Calculated properties

1. SnHfSi2O7 [C2]: optB88-vdW formation energy from the elements -2.9 eV atom⁻¹
2. AsPS3 [Pc]: PET-OMAD-S+D3(BJ) (machine-learned potential) (remark: doubtful: it relaxed to a cell whose proportions differ from the given one's by over 8%) formation energy from the elements -0.2 eV atom⁻¹
3. S2Te3Zn5 [R3m, rhombohedral]: PET-OMat-S (machine-learned potential) formation energy from the elements -0.5 eV atom⁻¹
4. Pt5Ta [Cmmm, orthorhombic]: r²SCAN+rVV10 formation energy from the elements -0.6 eV atom⁻¹
5. CIn2Sc2 [R-3m, rhombohedral]: DFT-r2SCAN formation energy from the elements -0.6 eV atom⁻¹
6. BrCl2Cs3H3Rb3 [Cm, monoclinic]: r²SCAN+D3(BJ)-ATM formation energy from the elements -1.3 eV atom⁻¹
7. SSe3Ti2 [P-1, triclinic]: rVV10 formation energy from the elements -1.2 eV atom⁻¹
8. B2O3PbS3Zr [P1, triclinic]: N12 (remark: doubtful: it includes the strain energy of another functional's geometry) formation energy from the elements -1.6 eV atom⁻¹
9. BaMgSr [Imma, orthorhombic]: AM05 (remark: doubtful: it includes the strain energy of another functional's geometry) formation energy from the elements 0.0 eV atom⁻¹
10. AlMo10Sn [C2/m, monoclinic]: DFT (LDA) (remark: doubtful: it includes the strain energy of another functional's geometry) formation energy from the elements 0.1 eV atom⁻¹
11. In3SbTe2 [I4/mmm, tetragonal]: DFT (LDA) (remark: doubtful: it includes the strain energy of another functional's geometry) formation energy from the elements -0.2 eV atom⁻¹
12. CaO6PtRh [P312, trigonal]: r²SCAN+rVV10 formation energy from the elements -1.3 eV atom⁻¹
13. AuKS3 [C2/c, monoclinic]: DFT (LDA) (remark: doubtful: it includes the strain energy of another functional's geometry) formation energy from the elements -0.5 eV atom⁻¹
14. TaMnIr2 [I-4m2]: DFT-PBEsol (remark: not the ground state) formation energy from the elements -0.4 eV atom⁻¹
15. Co4Cu4MnNiPt2 [I4/mmm, tetragonal]: DFT-HSE06 formation energy from the elements -0.2 eV atom⁻¹
16. K3F2Cl [P-3m1]: DFT-PBEsol formation energy from the elements -2.4 eV atom⁻¹